1. monoclinic ZrO₂ [P2₁/c, monoclinic], Cl_O–Mg_Zr pair, charge -2, spin 1/2, on the O site with 3 Zr at a mean 2.09 Å, about C1 symmetry, nucleus: Zr with 7 O at 2.04 to 2.30 Å, 5.63 Å from the atom with the most spin: DD-PBE0 on HSE06 geometries (remark: hardly checked against measurements for such a metal; the orbital term is left out, and may be large; the isotropic part lacks core polarization) b(⁹¹Zr) (axial hf coupling, A∥ = a + 2b) 0.40 MHz